Computed values

We ran DD-RSH-CAM on the Si interstitial in tetragonal ZrO$_2$ (space group P4$_2$/nmc) (remark: a further charge may be stable; a lower state may be missing; this method missed its lab check) and found that its maximum stable charge state is 4 e.
When the gas-phase dissociative ionization e⁻ + BCl3(NHMe2) → BCl3 + HNMe2⁺ + 2 e⁻ is calculated with r2SCAN-D4//ωB97X-D3(BJ) (remark: not checked against measurements), the thermochemical threshold at 0 K is 9.24 eV.